PBE run on Tl₂MnF₆ (P3̄m1, trigonal) finished: formation energy = -2.21 eV per atom
r2SCAN run on LiTaN₂ (I4₁/amd, tetragonal) finished: formation energy = -1.28 eV per atom
r2SCAN run on MgIrB (P6222) finished: formation energy = -0.50 eV per atom
r2SCAN run on U₃Pt₇ (I4/mmm, tetragonal) finished: formation energy = -0.92 eV per atom